DFT results

Ti4SnN2Se in P-6m2, No. 187 by r²SCAN => density of electronic states at εF 0.52 per eV per atom
Ti3V3Ir2 in Pmm2, No. 25 by r²SCAN => density of electronic states at εF 0.70 per eV per atom
Sc2RhAs2 in P63/mmc by r²SCAN => density of electronic states at εF 0.25 per eV per atom
Cu7Si in Fm-3m, No. 225 by r²SCAN => density of electronic states at εF 0.23 per eV per atom